DFT results

an extra S atom in amorphous WSi2, mean over cells, without zero-point energy; r2SCAN (remark: not checked against measurements; a most stable site has a host atom moved to another place, and a lower one may have been missed; for H in metallic glasses such barriers are mostly above the measured ones; a learned potential made the glass); activation energy of diffusion: 3.34 eV
added chlorine atom in amorphous Ta50C25N25, mean over sampled cells, zero-point vibrations neglected; RPBE on rescaled r2SCAN geometries (remark: not checked against measurements; a site's energy may be too low, if the glass itself settled; a most stable site has a host atom moved to another place, and a lower one may have been missed; the glass itself settled at a site, which makes this unsure; for H in metallic glasses such barriers are mostly above the measured ones; a learned potential made the glass); activation energy of diffusion: 4.28 eV